Simulation summary

crystal  symmetry  case  theory  remark  result
ethanethiol (EtSH) on the bare (10-10) facet of AlN  -  coverage 1.08 per nm², reacted: split into C2H5S (on Al) and H (on N), 1 S-H bond opened  ωB97M-V//r2SCAN+rVV10  not checked against measurements; other products may be lower  energy of reactive adsorption from the gas phase, negative for exothermic adsorption -3.10 eV
clean C54-TiSi2(001) slab  -  C atom (in C6H7; bonded to 3 C, and to Ti of the surface) of reacted Pt(MeCp)Me3 (split into C3H9Pt (on Si and Ti) and C6H7 (on Ti)), coverage 0.64 per nm²  PBEsol ΔSCF on r2SCAN+rVV10 geometries  its lab check passed, but had no case like this; the thin slab distorts; the surface is metastable, as it has a lower form; other products may be lower  C 1s BE (vs. E_F, one-point calibration to experiment) 284.79 eV
clean Si(001)-(2×1) surface  -  band of the Ge-Si stretch of SiH bonded to two Cl and Ge (mixed with the motion of the slab's own bonds; one mode per cell) at the reacting site after the step SiH2Cl2(g) → SiHCl2* + H* (at the two atoms of one dimer (bare Si and bare Ge)), 2.4 nm² cell  r2SCAN+rVV10  not checked against measurements; this method's intensities are noisy on Si and Ge, and weak ones by twofold or more; the product may have lower forms  infrared band strength per cell for out-of-plane polarisation 0.0 km/mol
a-In–Ga–Zn–O with cation ratio In:Ga:Zn = 1:3:2  -  Zn atom (bonded to 4 O; to 5 O without the defect; 2.65 Å from the defect) at an O vacancy holding two H (charge +2; as one H on metal and a hydroxyl; the missing O was bonded to 2 In, 1 Ga and 1 Zn; nearest metals Ga at 1.7 Å, In at 2.2 Å, Zn at 2.6 Å, In at 2.7 Å and Ga at 3.7 Å)  r2SCAN  not checked against measurements; a learned potential made the glass; without the cell's charged background, about 0.2 eV higher per unit of positive charge; with the core hole its sign may differ  initial-state Zn 1s core-level binding energy shift relative to the Zn average in the defect-free film 0.20 eV; initial-state Zn 1s core-level binding energy shift relative to the same atom in the defect-free structure 0.24 eV
an isolated pair of neutral Br and Hg atoms  -  lowest electronic state found, head-on collision, by centre-of-mass energy  scalar-relativistic PBE0  not checked against measurements  distance of closest approach at 1000 eV 0.705 angstrom; distance of closest approach at 3000 eV 0.515 angstrom
bare W(100) surface  -  one impact of a neutral 8 eV He atom, incident along the normal, on a line that passes 1.87 Å from W at the top and 1.94 Å from W at the top, slab at 0 K, depths below the host's highest atom, negative above it  r2SCAN molecular dynamics  one trajectory, not a mean  kinetic energy carried by the projectile 0.7 fs into the trajectory 7.91 eV; kinetic energy carried by the projectile 4 fs into the trajectory 7.70 eV; kinetic energy carried by the projectile 7.4 fs into the trajectory 7.18 eV; kinetic energy carried by the projectile 11 fs into the trajectory 6.07 eV; kinetic energy carried by the projectile 15.1 fs into the trajectory 4.16 eV; kinetic energy carried by the projectile 21.1 fs into the trajectory 0.32 eV
methylated a-SiO2 (SiOCH model) with 2.8 Si-CH3 and 1.4 OH per nm²  -  reaction O-[C3H9Si]* + RuCpEt(CO)2 → O-Ru(C5H5)(CO)2* + [C3H9Si]Et (RuCpEt(CO)2 = dicarbonyl(cyclopentadienyl)(ethyl)ruthenium) at a full inhibitor layer of (dimethylamino)trimethylsilane (bound by SiMe3(NMe2) + H* → SiC3H9* + C2H7N; 0.7 per nm²), 1.45 nm² cell  HSE06-D3(BJ)//r2SCAN+rVV10  not checked against measurements; a spectator ligand has slipped on or left its metal; one patch of a glass that a learned potential made; the slab may have a lower form  energy of the adsorbed products relative to the separated reactants 1.71 eV; reaction energy to the fully separated products, referenced to the separated reactants 2.53 eV
electron-impact ion-pair formation from gas-phase GeH2FCl giving GeH2F⁺ and Cl⁻  -  -  r2SCAN-D4//ωB97X-D3(BJ)  not checked against measurements  thermodynamic threshold (T = 0 K) 8.96 eV
wurtzite AlN with Ca on 16.7% of the cation sites and Hf on 16.7% of the cation sites  -  (0001) film at 0% biaxial strain, one quasi-random Al32Ca8Hf8N48 cell, single domain  r2SCAN  not checked against measurements  elastic stiffness coefficient c11 (Voigt notation) 272 GPa; elastic stiffness coefficient c12 (Voigt notation) 129 GPa; elastic stiffness coefficient c13 (Voigt notation) 113 GPa; elastic stiffness coefficient c33 (Voigt notation) 224 GPa; elastic stiffness coefficient c44 (Voigt notation) 83 GPa
CH3C(CH)OH(ads) → CH3C(CH)O(ads) + H(ads) on the Mo(110) surface  -  -  harmonic transition-state theory on r2SCAN+rVV10//rev-vdW-DF2  the same calculation in rev-vdW-DF2 missed its lab check on barriers  log10 of the rate constant of the forward reaction in s⁻¹ at 200 °C 9.5; log10 of the rate constant of the forward reaction in s⁻¹ at 300 °C 10.2; log10 of the rate constant of the forward reaction in s⁻¹ at 400 °C 10.7; log10 of the reverse rate coefficient in s⁻¹ per surface site at 300 °C, for unit coverages of the reacting species -1.0
amorphous In-Ga-Zn oxide (In:Ga:Zn = 1:2:1)  -  O atom (bonded to 2 In, 1 Ga and 1 Zn; 3.15 Å from the defect) at an O vacancy holding one H (charge -1; as H on metal; the missing O was bonded to 1 In, 1 Ga and 1 Zn; nearest metals Ga at 1.7 Å, In at 2.1 Å, Zn at 2.5 Å, Ga at 2.9 Å and Ga at 3.1 Å)  HSE06 on r2SCAN geometries  such values missed their lab check; a learned potential made the glass; it may ionize in a larger cell; metals trap two of the electrons, and in HSE06 such forms are almost never as stable as charge +1  electric quadrupole coupling constant C_Q of the O-17 nucleus -2.29 MHz
reaction SiHF(a) → SiF(a) + H(a) on IrSi(011), Si termination, b < a < c axis convention  -  -  harmonic transition-state theory on optB88-vdW//rev-vdW-DF2  the same calculation in rev-vdW-DF2 missed its lab check on barriers  log10 of the rate constant of the forward reaction in s⁻¹ at 200 °C 6.7; log10 of the rate constant of the forward reaction in s⁻¹ at 300 °C 7.7; log10 of the rate constant of the forward reaction in s⁻¹ at 400 °C 8.4; log10 of the reverse rate coefficient in s⁻¹ per surface site at 300 °C, for unit coverages of the reacting species 8.9
a-In–Ga–Zn–O with cation ratio In:Ga:Zn = 2:1:1  -  In atom (bonded to 5 O; 3.49 Å from the defect) at an O vacancy (charge +2; the missing O was bonded to 4 In; nearest metals In at 2.1 Å, In at 2.2 Å, In at 2.6 Å, In at 2.9 Å and In at 3.5 Å)  r2SCAN  such values missed their lab check, which had only other elements; a learned potential made the glass  ¹¹⁵In C_Q 219 MHz; asymmetry parameter of the nuclear quadrupole interaction 0.78
gaseous SnMe3(OiPr)  -  name: isopropoxotrimethyltin  ωB97M-V//ωB97X-D3(BJ)  -  cation relaxation energy (E_relaxed − E_neutral geometry) -0.53 eV
YNi4Si  Cmmm  r2SCAN structure, axes c < a < b  r2SCAN with spin–orbit coupling  -  ballistic-limit conductance per cross-sectional area, current crossing the (111) plane 0.658 ×10¹⁵ S/m²
a-Al2O3 (7.2 OH/nm²)  -  MoO2Cl2 adsorbed on a full inhibitor layer of butyltrihydroxysilane (bound by Si(nBu)(OH)3 + OH* → SiC4H11O3* + H2O; 3.6 per nm²), 1.11 nm² cell, gas at 10 Pa  transition-state theory on rev-vdW-DF2//r2SCAN+rVV10  not checked against measurements; one patch of a glass that a learned potential made; the slab has a lower form; with estimated vibrations  log10(equilibrium coverage) of the molecularly adsorbed species at 400 °C, as a fraction of sites and with reactions neglected -9.9
polar orthorhombic (Pca21) Hf0.5Zr0.5O2 with La on 12.5% of the cation sites, Ce on 6.25% of the cation sites and compensating vacancies on 3.12% of the O sites  -  stress-free, one quasi-random Hf13Zr13La4Ce2O62 cell  r2SCAN+rVV10  the polar phase is strongly distorted  mean static dielectric constant at fixed strain 26.5; static relative permittivity ε_r along the long axis a at constant strain 23.5; clamped static relative permittivity along b 26.9; static dielectric tensor component ε_33 at fixed strain, with 3 along the polar axis c 29.0
reaction AlH(acac)* → Al(acac)* + H* on Al/Co-terminated CoAl(110)  -  acac: acetylacetonate  rev-vdW-DF2  this method missed its lab check  reaction barrier measured from the adsorbed reactant 0.02 eV
Ag on Sn's site in free-standing monolayer SnO  -  -  HSE06  the defect holds the carrier little better than the perfect sheet does; such values missed their lab check  charge-state transition level (-/2-) referenced to the VBM 4.11 eV; charge-state transition level (-/2-) under the CBM -0.11 eV; (-1/-2) transition level referenced to vacuum -1.99 eV
monoclinic HfO2  -  gold dopant on a hafnium site (AuHf), net spin 1 μB at charge 0 and 0 μB at charge -1  HISS  one charge is never the lowest (negative U); the host also self-traps holes; such barriers missed their lab check, and real ones can be far lower  Marcus barrier for hole capture in charge state -1 0.01 eV
gaseous CoHCl2  -  name: dichlorohydridocobalt  PBE0-D3(BJ)//ωB97X-D3(BJ)  not checked against measurements  vertical ionization energy 10.15 eV; AIE (cation rearranges) 8.12 eV; vertical first electron affinity 2.44 eV; EA_adiab 3.25 eV
bare Ru(0001) vs. methylated a-SiO2 as a SiOCH model (2.8 nm⁻² Si-CH3, 1.4 nm⁻² OH)  -  initial uptake of (2,4-dimethylpentadienyl)(ethylcyclopentadienyl)ruthenium after the inhibitor trimethoxy(propyl)silane (100 Pa; a full layer wherever it stays), precursor at 10 Pa  transition-state theory on r2SCAN+rVV10 (no better than guessing on published processes)  this method missed its lab check on sticking probabilities; first steps on ideal surfaces, not a film's selectivity; one patch of a glass that a learned potential made; the limits are for a further step that takes 1 s or no time; the slab may have a lower form; this approach missed its lab check on selectivity; uptake on Ru(0001) may be too high; uptake on SiOCH may be too low  lower bound on log10(r_uptake on Ru(0001) / r_uptake on SiOCH) at 150 °C -5.9; upper bound on log10 of the uptake-rate ratio, Ru(0001) to SiOCH, at 150 °C -4.4
gas-phase dissociative ionization e⁻ + ZnMe2(NMe3) → ZnMe(NMe3) + CH3⁺ + 2 e⁻  -  -  r2SCAN-D4//ωB97X-D3(BJ)  not checked against measurements  thermodynamic threshold (T = 0 K) 13.08 eV
B2 TiBe  -  r2SCAN structure  r2SCAN  -  ρ₀λ product (constant mean free path approximation) 29.9 ×10⁻¹⁶ Ω m²